DFT-r2SCAN predicts that CsRbSnFI5 (Imm2) has a conduction-band effective mass of 0.31 m_e. DFT-PBE predicts that ordered K0.5Li0.5NbO3 (R3m) (+1.6% biaxial strain parallel to (0001)) has a conduction-band effective mass of 1.75 m_e. r²SCAN+rVV10 predicts that ruthenium tetroxide (C2/c) has a conduction-band effective mass of 2.33 m_e. PBE+D4 gives SrZnAsF (P4/nmm) (at the lattice parameters of SrZnPF) a conduction-band effective mass of 0.22 m_e.